Relaxed structures from a DFT study of B substituting for Si at the Σ3 (111)[1-10] symmetric tilt grain boundary in diamond-cubic Si

They can include metastable forms and reference structures, such as a clean host or a free molecule. Learned potentials proposed many of the starting structures, and made any amorphous part.

A periodic cell (BSi215, charge -1), relaxed in r2SCAN:
216
Lattice="16.3327 0 0 0 16.3327 0 0 0 16.3327" pbc="T T T"
Si 2.719 0.001 0.003
Si 8.169 0.004 0.007
Si 13.618 0.033 0.035
Si -0.001 2.722 0.02
Si 5.439 2.723 0.006
Si 10.921 2.73 0.035
Si 2.688 5.436 0.035
Si 8.169 5.443 0.006
Si 13.609 5.445 0.02
Si 16.323 8.133 0.035
Si 5.439 8.162 0.007
Si 10.889 8.165 0.003
Si 2.717 10.884 0.006
Si 8.165 10.888 0.005
Si 13.61 10.885 0.006
Si 5.443 13.611 0.005
Si 10.892 13.614 0.007
Si 16.331 13.614 0.006
Si 4.075 1.365 1.368
Si 9.536 1.365 1.367
Si 14.955 1.417 1.419
Si 1.304 4.098 1.419
Si 6.804 4.083 1.366
Si 12.305 4.068 1.419
Si 14.985 6.749 1.419
Si 4.072 6.801 1.367
Si 9.533 6.801 1.368
Si 1.356 9.518 1.367
Si 6.803 9.525 1.366
Si 12.253 9.521 1.368
Si 4.079 12.249 1.366
Si 9.529 12.25 1.366
Si 14.97 12.249 1.366
Si 1.355 14.978 1.368
Si 6.805 14.974 1.366
Si 12.252 14.981 1.367
Si -0.001 0.018 2.724
Si 5.439 0.004 2.725
Si 10.92 0.032 2.733
Si 2.703 2.722 2.724
Si 8.171 2.725 2.727
Si 5.437 5.441 2.727
Si 10.905 5.444 2.724
Si 2.688 8.134 2.733
Si 13.609 8.149 2.724
Si 8.169 8.162 2.725
Si 5.435 10.88 2.728
Si 10.891 10.884 2.725
Si 16.328 10.883 2.727
Si 2.717 13.614 2.725
Si 8.173 13.618 2.728
Si 13.612 13.616 2.727
Si 13.768 2.88 2.883
Si 16.173 5.286 2.883
Si 1.304 1.417 4.1
Si 6.804 1.364 4.085
Si 12.304 1.417 4.07
Si 4.068 4.083 4.085
Si 9.54 4.083 4.085
B 14.971 4.083 4.086
Si 1.304 6.749 4.07
Si 12.304 6.749 4.1
Si 6.804 6.802 4.085
Si 4.064 9.509 4.083
Si 9.544 9.509 4.088
Si 14.97 9.514 4.085
Si 1.356 12.249 4.085
Si 6.804 12.249 4.086
Si 12.252 12.249 4.085
Si 4.064 14.989 4.088
Si 9.544 14.989 4.083
Si 14.97 14.985 4.085
Si 16.174 2.879 5.289
Si 13.767 5.287 5.289
Si 2.688 0.032 5.438
Si 8.168 0.004 5.446
Si 13.609 0.018 5.447
Si 5.438 2.725 5.443
Si 10.905 2.721 5.447
Si 2.703 5.444 5.446
Si 8.17 5.441 5.443
Si -0.001 8.149 5.447
Si 10.92 8.133 5.438
Si 5.44 8.162 5.446
Si 2.717 10.885 5.446
Si 8.173 10.88 5.444
Si 13.612 10.883 5.443
Si 5.435 13.618 5.444
Si 10.891 13.614 5.446
Si 16.328 13.616 5.443
Si 4.072 1.365 6.804
Si 9.533 1.365 6.803
Si 14.986 1.416 6.752
Si 1.304 4.068 6.752
Si 6.804 4.083 6.804
Si 12.304 4.098 6.752
Si 14.955 6.75 6.752
Si 4.075 6.8 6.803
Si 9.536 6.801 6.804
Si 1.355 9.521 6.803
Si 6.805 9.524 6.805
Si 12.252 9.518 6.804
Si 4.079 12.25 6.805
Si 9.529 12.249 6.805
Si 14.97 12.249 6.804
Si 1.356 14.981 6.804
Si 6.803 14.974 6.805
Si 12.253 14.978 6.803
Si 16.323 0.032 8.136
Si 2.689 2.731 8.136
Si 10.919 5.435 8.136
Si 13.618 8.134 8.136
Si 5.439 0.004 8.164
Si 10.888 0.001 8.167
Si 8.169 2.723 8.165
Si 13.609 2.722 8.151
Si -0.001 5.444 8.151
Si 5.439 5.443 8.165
Si 2.719 8.165 8.167
Si 8.169 8.162 8.164
Si 5.443 10.888 8.166
Si 10.892 10.884 8.164
Si 16.33 10.885 8.165
Si 2.716 13.615 8.164
Si 8.165 13.611 8.166
Si 13.61 13.614 8.165
Si 1.356 1.365 9.52
Si 6.803 1.364 9.527
Si 12.253 1.365 9.523
Si 4.064 4.08 9.512
Si 9.544 4.085 9.512
Si 14.97 4.083 9.516
Si 1.355 6.801 9.523
Si 6.804 6.802 9.527
Si 12.252 6.801 9.52
Si 4.081 9.526 9.528
Si 9.528 9.525 9.528
Si 14.968 9.509 9.512
Si 1.357 12.25 9.527
Si 6.804 12.249 9.528
Si 12.251 12.249 9.527
Si 4.08 14.973 9.528
Si 9.527 14.973 9.528
Si 14.973 14.989 9.512
Si 2.716 0.004 10.886
Si 8.165 0.002 10.89
Si 13.61 0.004 10.887
Si 5.436 2.725 10.883
Si 10.891 2.723 10.887
Si 16.328 2.725 10.885
Si 2.717 5.443 10.887
Si 8.173 5.441 10.883
Si 13.612 5.441 10.885
Si 5.443 8.164 10.89
Si 10.892 8.162 10.887
Si 16.331 8.162 10.887
Si 2.718 10.888 10.89
Si 8.166 10.887 10.89
Si 13.613 10.881 10.883
Si 5.442 13.611 10.89
Si 10.89 13.611 10.89
Si 16.328 13.618 10.883
Si 4.079 1.364 12.251
Si 9.529 1.364 12.252
Si 14.97 1.364 12.252
Si 1.356 4.083 12.252
Si 6.804 4.083 12.252
Si 12.252 4.083 12.252
Si 4.079 6.802 12.252
Si 9.529 6.802 12.251
Si 14.97 6.802 12.252
Si 1.357 9.525 12.252
Si 6.804 9.526 12.252
Si 12.251 9.524 12.251
Si 4.08 12.249 12.252
Si 9.527 12.249 12.252
Si 14.97 12.249 12.252
Si 1.357 14.974 12.251
Si 6.804 14.973 12.252
Si 12.251 14.974 12.252
Si 5.443 0.002 13.613
Si 10.891 0.004 13.617
Si 16.33 0.004 13.616
Si 2.717 2.723 13.616
Si 8.173 2.725 13.621
Si 13.612 2.725 13.618
Si 5.435 5.441 13.621
Si 10.891 5.443 13.616
Si 16.328 5.441 13.618
Si 2.717 8.162 13.617
Si 8.165 8.164 13.613
Si 13.61 8.162 13.616
Si 5.442 10.887 13.614
Si 10.889 10.888 13.613
Si 16.328 10.88 13.621
Si 2.719 13.611 13.613
Si 8.166 13.611 13.614
Si 13.613 13.619 13.621
Si 1.355 1.366 14.98
Si 6.805 1.364 14.977
Si 12.252 1.365 14.983
Si 4.064 4.085 14.992
Si 9.545 4.08 14.993
Si 14.97 4.083 14.987
Si 1.356 6.801 14.983
Si 6.803 6.802 14.976
Si 12.253 6.801 14.98
Si 4.08 9.525 14.976
Si 9.527 9.526 14.975
Si 14.973 9.509 14.992
Si 1.357 12.249 14.977
Si 6.804 12.249 14.975
Si 12.251 12.25 14.976
Si 4.081 14.973 14.975
Si 9.528 14.973 14.976
Si 14.968 14.99 14.992

A periodic cell (BSi179, charge -1), relaxed in r2SCAN:
180
Lattice="11.549 0 0 5.7745 10.0017 0 0 0 31.4711" pbc="T T T"
Si 3.845 1.114 1.212
Si 7.699 1.111 1.206
Si 11.553 1.114 1.211
Si 5.763 4.439 1.224
Si 9.636 4.439 1.224
Si 13.474 4.441 1.211
Si 7.699 7.793 1.224
Si 11.549 7.78 1.206
Si 15.398 7.78 1.206
Si 1.925 0.018 2.032
Si 5.773 0.002 1.996
Si 9.626 0.002 1.996
Si 3.834 3.325 2.032
Si 7.699 3.334 1.997
Si 11.564 3.326 2.032
Si 5.774 6.668 1.997
Si 9.624 6.669 1.997
Si 13.474 6.666 1.996
Si 5.769 0.003 4.353
Si 9.629 0.003 4.353
Si 1.924 0.055 4.4
Si 3.802 3.307 4.401
Si 7.699 3.33 4.351
Si 11.595 3.307 4.4
Si 5.771 6.67 4.351
Si 9.627 6.67 4.351
Si 13.473 6.662 4.353
Si 5.768 2.231 5.133
Si 9.63 2.231 5.133
Si 3.853 5.548 5.133
Si 11.545 5.548 5.133
Si 7.699 5.557 5.122
Si 5.784 8.893 5.133
Si 9.614 8.893 5.133
Si 13.473 8.891 5.125
Si 1.924 2.223 5.393
B 1.924 2.223 7.476
Si 5.719 2.208 7.488
Si 9.678 2.208 7.488
Si 3.809 5.517 7.488
Si 11.588 5.517 7.488
Si 7.699 5.557 7.479
Si 5.788 8.945 7.488
Si 9.609 8.945 7.488
Si 13.473 8.891 7.483
Si 7.698 1.12 8.244
Si 3.639 1.233 8.163
Si 11.758 1.233 8.163
Si 13.473 4.204 8.163
Si 5.768 4.442 8.242
Si 9.63 4.442 8.242
Si 7.699 7.787 8.242
Si 11.541 7.775 8.244
Si 15.405 7.775 8.244
Si 3.825 1.126 10.537
Si 11.572 1.126 10.537
Si 13.473 4.418 10.537
Si 7.698 1.11 10.598
Si 5.767 4.442 10.601
Si 9.629 4.442 10.601
Si 7.698 7.787 10.601
Si 11.549 7.78 10.598
Si 15.396 7.78 10.598
Si 1.924 0.014 11.379
Si 5.752 0.013 11.351
Si 9.645 0.013 11.351
Si 3.837 3.328 11.379
Si 7.698 3.335 11.382
Si 11.559 3.328 11.379
Si 13.473 6.644 11.351
Si 5.774 6.668 11.382
Si 9.622 6.668 11.382
Si 1.923 0.003 13.735
Si 5.765 0.005 13.715
Si 9.631 0.005 13.715
Si 3.847 3.333 13.735
Si 7.698 3.334 13.739
Si 11.549 3.333 13.736
Si 5.773 6.668 13.739
Si 9.623 6.668 13.739
Si 13.473 6.659 13.716
Si 1.923 2.223 14.533
Si 5.772 2.222 14.526
Si 9.624 2.222 14.526
Si 3.847 5.556 14.527
Si 7.698 5.557 14.53
Si 11.549 5.556 14.527
Si 5.774 8.893 14.526
Si 9.623 8.893 14.526
Si 13.473 8.891 14.497
Si 1.924 2.223 16.91
Si 5.773 2.223 16.905
Si 9.623 2.223 16.905
Si 3.848 5.557 16.905
Si 7.698 5.557 16.909
Si 11.549 5.557 16.906
Si 5.773 8.892 16.905
Si 9.624 8.892 16.905
Si 13.473 8.891 16.886
Si 1.924 0 17.701
Si 5.776 -0.001 17.695
Si 9.62 -0.001 17.695
Si 3.849 3.335 17.701
Si 7.698 3.334 17.7
Si 11.547 3.335 17.701
Si 5.772 6.669 17.7
Si 9.624 6.669 17.7
Si 13.472 6.672 17.695
Si 1.924 0 20.059
Si 5.775 -0.001 20.055
Si 9.622 -0.001 20.055
Si 3.849 3.335 20.059
Si 7.698 3.334 20.058
Si 11.548 3.335 20.059
Si 5.773 6.668 20.058
Si 9.623 6.669 20.058
Si 13.473 6.67 20.055
Si 3.85 1.111 20.847
Si 7.699 1.111 20.848
Si 11.547 1.111 20.847
Si 5.774 4.446 20.849
Si 9.623 4.446 20.849
Si 13.473 4.447 20.847
Si 7.698 7.779 20.849
Si 11.548 7.78 20.848
Si 15.397 7.78 20.848
Si 3.85 1.111 23.208
Si 7.698 1.112 23.209
Si 11.547 1.111 23.208
Si 5.774 4.446 23.209
Si 9.623 4.446 23.209
Si 13.473 4.447 23.208
Si 7.698 7.779 23.209
Si 11.548 7.78 23.209
Si 15.398 7.78 23.209
Si 1.924 2.223 23.998
Si 5.774 2.223 24.001
Si 9.623 2.224 24.001
Si 3.849 5.557 24.001
Si 7.698 5.557 24.002
Si 11.547 5.557 24.001
Si 5.774 8.89 24.001
Si 9.623 8.89 24.001
Si 13.473 8.891 24.001
Si 1.924 2.223 26.358
Si 5.775 2.224 26.361
Si 9.623 2.224 26.361
Si 3.85 5.558 26.361
Si 7.699 5.557 26.362
Si 11.547 5.557 26.361
Si 5.774 8.89 26.361
Si 9.623 8.89 26.361
Si 13.473 8.891 26.361
Si 1.924 0.001 27.15
Si 5.773 0.001 27.151
Si 9.624 0.001 27.15
Si 3.849 3.334 27.15
Si 7.699 3.336 27.156
Si 11.548 3.334 27.15
Si 5.775 6.668 27.155
Si 9.623 6.668 27.156
Si 13.473 6.668 27.15
Si 1.925 0.001 29.508
Si 5.773 0.001 29.508
Si 9.625 0.001 29.508
Si 3.849 3.334 29.508
Si 7.699 3.337 29.516
Si 11.55 3.334 29.508
Si 5.776 6.667 29.516
Si 9.622 6.667 29.516
Si 13.474 6.667 29.508
Si 3.848 1.113 30.304
Si 7.699 1.111 30.3
Si 11.55 1.113 30.303
Si 5.77 4.443 30.312
Si 9.628 4.443 30.312
Si 13.473 4.444 30.303
Si 7.699 7.785 30.312
Si 11.549 7.78 30.3
Si 15.398 7.78 30.3

A periodic cell (BSi179, charge -1), relaxed in r2SCAN:
180
Lattice="11.549 0 0 5.7745 10.0017 0 0 0 31.4711" pbc="T T T"
Si 3.849 1.112 1.202
Si 7.697 1.113 1.208
Si 11.55 1.113 1.208
Si 5.774 4.444 1.208
Si 9.624 4.446 1.238
Si 13.474 4.444 1.208
Si 7.701 7.78 1.208
Si 11.547 7.781 1.208
Si 15.399 7.779 1.204
Si 1.926 0.001 1.999
Si 5.773 0.001 1.999
Si 9.624 0.001 1.996
Si 3.85 3.332 1.999
Si 7.691 3.329 2.019
Si 11.557 3.329 2.019
Si 5.775 6.668 1.996
Si 9.624 6.678 2.019
Si 13.473 6.668 1.996
Si 1.936 0.007 4.356
Si 5.763 0.007 4.356
Si 9.624 0 4.353
Si 3.849 3.321 4.356
Si 7.678 3.322 4.384
Si 11.57 3.322 4.384
Si 5.773 6.668 4.353
Si 9.624 6.693 4.384
Si 13.474 6.668 4.353
Si 9.624 2.224 5.137
Si 3.849 5.55 5.134
Si 7.7 5.556 5.137
Si 11.547 5.556 5.137
Si 5.78 8.894 5.133
Si 13.467 8.894 5.133
Si 1.948 2.209 5.198
Si 5.75 2.209 5.198
Si 9.624 8.918 5.198
Si 9.623 2.215 7.49
Si 3.849 5.55 7.493
Si 7.691 5.561 7.49
Si 11.556 5.561 7.49
Si 5.78 8.895 7.493
Si 13.467 8.895 7.493
Si 2.134 2.102 7.572
Si 5.564 2.102 7.572
Si 9.623 9.133 7.572
Si 7.644 1.127 8.247
Si 11.603 1.127 8.247
Si 5.76 4.391 8.247
Si 13.487 4.391 8.247
Si 7.739 7.819 8.247
Si 11.508 7.819 8.247
B 3.849 1.112 8.258
Si 9.624 4.446 8.251
Si 15.398 7.78 8.256
Si 3.849 1.112 10.341
Si 7.692 1.104 10.602
Si 11.554 1.104 10.602
Si 5.763 4.444 10.602
Si 9.623 4.446 10.61
Si 13.482 4.444 10.602
Si 7.695 7.789 10.602
Si 11.551 7.789 10.602
Si 15.397 7.78 10.612
Si 1.971 0.028 11.334
Si 5.726 0.028 11.334
Si 3.849 3.28 11.334
Si 9.623 0.005 11.384
Si 7.693 3.332 11.382
Si 11.553 3.332 11.382
Si 5.777 6.667 11.384
Si 9.623 6.675 11.382
Si 13.469 6.667 11.384
Si 1.939 0.009 13.703
Si 5.758 0.009 13.703
Si 9.623 0.001 13.737
Si 3.848 3.317 13.703
Si 7.696 3.333 13.738
Si 11.549 3.334 13.738
Si 5.774 6.668 13.737
Si 9.623 6.67 13.738
Si 13.472 6.668 13.737
Si 1.928 2.221 14.523
Si 5.769 2.221 14.523
Si 9.623 2.224 14.529
Si 3.849 5.543 14.511
Si 7.699 5.557 14.529
Si 11.547 5.557 14.529
Si 5.785 8.898 14.51
Si 9.623 8.896 14.523
Si 13.461 8.898 14.51
Si 1.925 2.222 16.902
Si 5.772 2.223 16.902
Si 9.623 2.224 16.906
Si 3.848 5.552 16.894
Si 7.698 5.557 16.906
Si 11.547 5.557 16.906
Si 5.778 8.894 16.893
Si 9.623 8.893 16.902
Si 13.468 8.894 16.893
Si 1.924 0.001 17.698
Si 5.772 0.001 17.697
Si 3.848 3.334 17.698
Si 7.697 3.334 17.698
Si 11.549 3.334 17.698
Si 5.771 6.67 17.69
Si 9.623 6.67 17.698
Si 13.474 6.67 17.69
Si 15.397 10 17.69
Si 1.924 0.001 20.055
Si 5.774 0.001 20.055
Si 9.623 -0.001 20.05
Si 3.849 3.334 20.055
Si 7.698 3.334 20.055
Si 11.549 3.334 20.055
Si 5.773 6.669 20.05
Si 9.623 6.669 20.055
Si 13.474 6.669 20.05
Si 3.849 1.112 20.847
Si 7.699 1.111 20.844
Si 11.547 1.111 20.844
Si 5.773 4.447 20.845
Si 9.623 4.446 20.845
Si 13.473 4.447 20.844
Si 7.697 7.779 20.844
Si 11.549 7.779 20.844
Si 15.398 7.78 20.844
Si 3.849 1.112 23.208
Si 7.699 1.111 23.205
Si 11.548 1.111 23.205
Si 5.774 4.446 23.205
Si 9.623 4.446 23.205
Si 13.473 4.446 23.205
Si 7.698 7.779 23.205
Si 11.549 7.779 23.205
Si 15.398 7.78 23.204
Si 1.923 2.224 23.997
Si 5.775 2.224 23.997
Si 9.623 2.223 23.997
Si 3.849 5.558 23.997
Si 7.699 5.557 23.997
Si 11.548 5.557 23.997
Si 5.773 8.891 23.997
Si 9.623 8.89 23.997
Si 13.473 8.891 23.996
Si 1.923 2.224 26.358
Si 5.775 2.224 26.358
Si 9.624 2.224 26.357
Si 3.849 5.558 26.357
Si 7.699 5.557 26.357
Si 11.548 5.557 26.357
Si 5.774 8.891 26.357
Si 9.624 8.889 26.358
Si 13.474 8.891 26.357
Si 1.924 0 27.147
Si 5.774 0 27.147
Si 9.623 0.001 27.148
Si 3.849 3.335 27.147
Si 5.774 6.668 27.148
Si 13.473 6.668 27.148
Si 7.7 3.335 27.151
Si 11.547 3.335 27.151
Si 9.624 6.666 27.151
Si 1.924 0 29.505
Si 5.775 0 29.505
Si 9.624 0.001 29.506
Si 3.849 3.335 29.505
Si 7.702 3.336 29.511
Si 11.546 3.336 29.511
Si 5.775 6.668 29.506
Si 9.624 6.665 29.511
Si 13.473 6.668 29.506
Si 3.849 1.112 30.296
Si 7.699 1.112 30.3
Si 11.549 1.112 30.3
Si 5.775 4.445 30.3
Si 9.624 4.445 30.32
Si 13.473 4.445 30.3
Si 7.7 7.779 30.3
Si 11.548 7.779 30.3
Si 15.398 7.779 30.297

A periodic cell (BSi179, charge -1), relaxed in r2SCAN:
180
Lattice="11.549 0 0 5.7745 10.0017 0 0 0 31.4711" pbc="T T T"
Si 3.848 1.113 1.198
Si 7.698 1.115 1.204
Si 11.547 1.113 1.198
Si 5.775 4.446 1.204
Si 9.621 4.446 1.204
Si 13.472 4.446 1.199
Si 7.698 7.78 1.198
Si 11.547 7.781 1.199
Si 15.398 7.781 1.199
Si 1.923 0.001 1.991
Si 5.772 0.002 1.994
Si 9.623 0.002 1.994
Si 3.848 3.334 1.994
Si 7.698 3.335 2.007
Si 11.548 3.334 1.994
Si 5.774 6.67 1.994
Si 9.622 6.669 1.994
Si 13.472 6.669 1.99
Si 1.924 0.001 4.349
Si 13.472 6.669 4.347
Si 5.771 0.002 4.352
Si 9.625 0.002 4.352
Si 3.848 3.333 4.352
Si 7.698 3.335 4.372
Si 11.548 3.333 4.352
Si 5.774 6.67 4.352
Si 9.622 6.67 4.352
Si 1.924 2.222 5.143
Si 3.848 5.558 5.137
Si 11.548 5.558 5.137
Si 5.775 8.893 5.143
Si 9.621 8.893 5.143
Si 13.473 8.892 5.137
Si 5.767 2.22 5.153
Si 9.629 2.22 5.154
Si 7.698 5.564 5.153
Si 1.924 2.218 7.503
Si 5.761 2.216 7.517
Si 9.637 2.216 7.517
Si 3.848 5.558 7.495
Si 7.698 5.572 7.517
Si 11.549 5.558 7.495
Si 5.778 8.894 7.503
Si 9.618 8.894 7.503
Si 13.473 8.89 7.495
Si 3.833 1.103 8.323
Si 7.699 1.111 8.284
Si 11.565 1.102 8.323
Si 5.772 4.447 8.284
Si 9.624 4.446 8.284
Si 13.473 4.444 8.283
Si 7.699 7.798 8.323
Si 11.546 7.781 8.283
Si 15.399 7.781 8.283
Si 7.698 1.107 10.639
Si 5.769 4.448 10.639
Si 9.627 4.449 10.639
Si 13.473 4.44 10.641
Si 11.543 7.783 10.641
Si 15.403 7.783 10.641
Si 3.801 1.084 10.693
Si 11.596 1.084 10.693
Si 7.698 7.835 10.692
Si 5.767 0.007 11.423
Si 9.63 0.007 11.423
Si 3.852 3.325 11.423
Si 7.698 3.335 11.407
Si 11.545 3.325 11.423
Si 5.783 6.671 11.423
Si 9.614 6.671 11.423
Si 13.473 6.668 11.413
Si 1.924 0.001 11.688
B 1.925 0 13.766
Si 3.808 3.295 13.776
Si 7.698 3.334 13.76
Si 11.589 3.295 13.776
Si 5.787 6.723 13.776
Si 9.611 6.722 13.776
Si 13.473 6.668 13.769
Si 11.495 9.986 13.776
Si 15.452 9.986 13.776
Si 1.924 1.98 14.455
Si 5.769 2.22 14.527
Si 9.628 2.22 14.527
Si 3.854 5.554 14.538
Si 7.699 5.562 14.527
Si 11.544 5.553 14.538
Si 13.474 8.896 14.538
Si 5.983 9.012 14.455
Si 9.415 9.011 14.455
Si 1.923 2.192 16.851
Si 5.773 2.223 16.904
Si 9.623 2.223 16.904
Si 3.849 5.557 16.912
Si 7.698 5.557 16.904
Si 11.547 5.557 16.913
Si 5.801 8.907 16.851
Si 9.595 8.907 16.851
Si 13.472 8.892 16.913
Si 1.923 0.001 17.717
Si 3.833 3.323 17.676
Si 7.698 3.335 17.693
Si 11.562 3.323 17.676
Si 5.776 6.687 17.676
Si 9.62 6.687 17.676
Si 13.472 6.668 17.7
Si 11.53 9.996 17.676
Si 15.415 9.996 17.676
Si 3.843 3.33 20.038
Si 7.698 3.335 20.047
Si 11.553 3.33 20.038
Si 5.775 6.675 20.038
Si 9.622 6.675 20.038
Si 11.542 10 20.038
Si 15.404 10 20.038
Si 1.924 0.001 20.064
Si 13.473 6.668 20.055
Si 3.849 1.112 20.842
Si 7.698 1.107 20.825
Si 11.547 1.112 20.842
Si 5.769 4.448 20.825
Si 9.627 4.448 20.825
Si 13.473 4.443 20.837
Si 7.698 7.779 20.842
Si 11.545 7.781 20.836
Si 15.4 7.781 20.836
Si 3.85 1.113 23.2
Si 7.698 1.111 23.189
Si 11.546 1.113 23.2
Si 5.771 4.447 23.189
Si 9.624 4.447 23.189
Si 13.472 4.445 23.197
Si 7.698 7.778 23.2
Si 11.546 7.781 23.197
Si 15.398 7.781 23.197
Si 1.923 2.224 23.99
Si 5.775 2.225 23.985
Si 9.62 2.225 23.985
Si 3.848 5.558 23.986
Si 7.698 5.555 23.985
Si 11.547 5.557 23.986
Si 5.773 8.892 23.99
Si 9.622 8.892 23.99
Si 13.472 8.892 23.986
Si 1.923 2.224 26.35
Si 5.774 2.225 26.346
Si 9.621 2.225 26.346
Si 3.848 5.558 26.346
Si 7.697 5.556 26.346
Si 11.547 5.558 26.346
Si 5.772 8.892 26.35
Si 9.623 8.892 26.35
Si 13.472 8.892 26.346
Si 1.923 0.001 27.139
Si 5.773 0.002 27.138
Si 9.621 0.002 27.138
Si 3.849 3.336 27.138
Si 7.697 3.335 27.14
Si 11.546 3.336 27.138
Si 5.773 6.668 27.138
Si 9.622 6.668 27.138
Si 13.472 6.669 27.137
Si 1.923 0.002 29.497
Si 5.774 0.002 29.497
Si 9.622 0.002 29.497
Si 3.849 3.336 29.497
Si 7.698 3.335 29.498
Si 11.546 3.336 29.497
Si 5.773 6.668 29.497
Si 9.622 6.668 29.497
Si 13.472 6.669 29.496
Si 3.848 1.113 30.29
Si 7.697 1.114 30.294
Si 11.547 1.113 30.29
Si 5.774 4.446 30.294
Si 9.621 4.446 30.294
Si 13.472 4.446 30.29
Si 7.698 7.78 30.29
Si 11.547 7.781 30.29
Si 15.397 7.781 30.29

A periodic cell (BSi179, charge -1), relaxed in r2SCAN:
180
Lattice="11.549 0 0 5.7745 10.0017 0 0 0 31.4711" pbc="T T T"
Si 3.85 1.11 1.188
Si 7.7 1.112 1.19
Si 11.55 1.11 1.188
Si 5.776 4.444 1.188
Si 9.624 4.444 1.188
Si 13.475 4.444 1.188
Si 7.7 7.777 1.188
Si 11.548 7.777 1.19
Si 15.401 7.777 1.19
Si 5.775 -0.001 1.983
Si 9.625 -0.001 1.983
Si 3.851 3.333 1.981
Si 7.7 3.335 1.986
Si 11.55 3.333 1.981
Si 5.777 6.666 1.986
Si 9.623 6.666 1.986
Si 13.475 6.666 1.983
Si 7.7 10 1.981
Si 5.775 0 4.341
Si 9.627 0 4.341
Si 3.851 3.334 4.338
Si 7.701 3.337 4.346
Si 11.55 3.333 4.339
Si 5.779 6.665 4.346
Si 9.623 6.665 4.346
Si 13.475 6.666 4.341
Si 7.701 10.001 4.339
Si 1.926 2.222 5.126
Si 5.776 2.224 5.131
Si 9.626 2.224 5.131
Si 3.852 5.555 5.131
Si 11.549 5.555 5.131
Si 5.777 8.889 5.131
Si 9.624 8.889 5.131
Si 13.475 8.89 5.128
Si 7.701 5.556 5.153
Si 1.927 2.223 7.485
Si 5.775 2.224 7.492
Si 9.628 2.224 7.491
Si 3.852 5.554 7.491
Si 7.702 5.557 7.523
Si 11.551 5.554 7.491
Si 5.779 8.891 7.491
Si 9.624 8.892 7.491
Si 13.476 8.89 7.487
Si 3.851 1.112 8.279
Si 7.702 1.112 8.275
Si 11.553 1.112 8.278
Si 5.769 4.441 8.301
Si 9.635 4.441 8.301
Si 13.476 4.443 8.278
Si 7.702 7.79 8.301
Si 11.551 7.779 8.275
Si 15.401 7.779 8.275
Si 3.841 1.117 10.636
Si 7.702 1.11 10.633
Si 11.563 1.117 10.636
Si 13.476 4.433 10.636
Si 11.552 7.779 10.633
Si 15.401 7.779 10.633
Si 5.755 4.432 10.668
Si 9.648 4.432 10.668
Si 7.702 7.803 10.668
Si 5.771 0.003 11.414
Si 9.633 0.003 11.414
Si 7.702 3.334 11.42
Si 5.778 6.667 11.42
Si 9.626 6.667 11.42
Si 13.476 6.661 11.414
Si 1.927 0.028 11.48
Si 3.827 3.319 11.479
Si 11.577 3.319 11.479
Si 5.773 0.004 13.771
Si 9.632 0.003 13.771
Si 1.928 0.246 13.849
Si 3.642 3.212 13.848
Si 11.764 3.212 13.849
Si 7.703 3.325 13.772
Si 5.77 6.674 13.772
Si 9.635 6.674 13.772
Si 13.477 6.663 13.771
B 1.928 2.223 14.538
Si 5.722 2.236 14.529
Si 9.684 2.235 14.53
Si 3.836 5.503 14.529
Si 11.569 5.502 14.529
Si 7.703 5.557 14.533
Si 5.817 8.934 14.53
Si 9.588 8.934 14.53
Si 13.477 8.891 14.54
Si 1.927 2.221 16.644
Si 5.769 2.224 16.905
Si 9.634 2.224 16.905
Si 3.85 5.547 16.905
Si 11.553 5.547 16.905
Si 7.702 5.556 16.91
Si 5.782 8.895 16.905
Si 9.62 8.895 16.905
Si 13.476 8.889 16.915
Si 1.927 0.051 17.642
Si 3.805 3.306 17.643
Si 11.597 3.306 17.643
Si 5.773 0.001 17.694
Si 9.63 0.001 17.694
Si 7.701 3.328 17.686
Si 5.772 6.669 17.686
Si 9.631 6.669 17.687
Si 13.476 6.662 17.694
Si 1.927 0.018 20.009
Si 5.775 0 20.048
Si 9.627 0 20.048
Si 3.836 3.324 20.009
Si 7.702 3.333 20.041
Si 11.567 3.324 20.009
Si 5.776 6.668 20.041
Si 9.627 6.668 20.041
Si 13.476 6.665 20.048
Si 3.847 1.113 20.826
Si 7.701 1.111 20.833
Si 11.555 1.113 20.827
Si 5.765 4.438 20.811
Si 9.638 4.438 20.811
Si 13.476 4.439 20.826
Si 7.701 7.793 20.811
Si 11.551 7.778 20.833
Si 15.401 7.778 20.833
Si 3.849 1.111 23.186
Si 7.7 1.11 23.191
Si 11.552 1.111 23.186
Si 5.77 4.441 23.175
Si 9.63 4.441 23.175
Si 13.475 4.441 23.186
Si 7.7 7.783 23.175
Si 11.55 7.777 23.192
Si 15.4 7.777 23.191
Si 1.926 2.221 23.981
Si 5.774 2.222 23.977
Si 9.627 2.222 23.977
Si 3.85 5.553 23.977
Si 7.7 5.555 23.958
Si 11.55 5.553 23.977
Si 5.777 8.89 23.977
Si 9.624 8.89 23.977
Si 13.475 8.889 23.98
Si 1.925 2.221 26.34
Si 5.775 2.221 26.337
Si 9.626 2.221 26.337
Si 3.85 5.554 26.337
Si 7.7 5.555 26.324
Si 11.55 5.554 26.337
Si 5.776 8.889 26.337
Si 9.624 8.889 26.337
Si 13.474 8.889 26.34
Si 3.85 3.332 27.129
Si 7.7 3.334 27.124
Si 11.549 3.332 27.129
Si 5.777 6.665 27.124
Si 9.623 6.665 27.124
Si 13.474 6.665 27.128
Si 7.7 10 27.129
Si 11.549 10 27.128
Si 15.399 10 27.128
Si 3.851 3.332 29.487
Si 7.7 3.333 29.483
Si 11.549 3.332 29.487
Si 5.776 6.666 29.483
Si 9.624 6.666 29.484
Si 13.474 6.666 29.487
Si 7.7 10 29.487
Si 11.55 10 29.487
Si 15.399 10 29.487
Si 3.85 1.11 30.28
Si 7.7 1.111 30.28
Si 11.549 1.11 30.28
Si 5.776 4.444 30.28
Si 9.624 4.444 30.28
Si 13.474 4.444 30.28
Si 7.7 7.777 30.28
Si 11.548 7.777 30.28
Si 15.4 7.777 30.28
